Simulation summary

[PBE against the same mixture] NaFePd₂O₆ (No. 12), compare: mixture: E(compound) − E(competing-phase mixture) in DFT-PBE = 16 meV per atom
[PBE against the same mixture] Ba₃Ac₂Sb₂Se₃ (No. 160), compare: mixture: E(compound) − E(competing-phase mixture) in DFT-PBE = 41 meV per atom
[PBE against the same mixture] K₂CaY₂Se₅ (No. 160), compare: mixture: E(compound) − E(competing-phase mixture) in DFT-PBE = 39 meV per atom
[PBE against the same mixture] LiH6AsO6 (R3), compare: mixture: E(compound) − E(competing-phase mixture) in DFT-PBE = 41 meV per atom
[PBE against the same mixture] CaNb₂N₂ (No. 166), compare: mixture: E(compound) − E(competing-phase mixture) in DFT-PBE = 67 meV per atom
[PBE against the same mixture] palmierite-type Ba₃Nb₂O₈, compare: mixture: E(compound) − E(competing-phase mixture) in DFT-PBE = -7 meV per atom
[PBE against the same mixture] LuYO3 (Cm), compare: mixture: E(compound) − E(competing-phase mixture) in DFT-PBE = 46 meV per atom
[PBE against the same mixture] ordered Cs₀.₂Rb₀.₈F (No. 12), compare: mixture: E(compound) − E(competing-phase mixture) in DFT-PBE = 35 meV per atom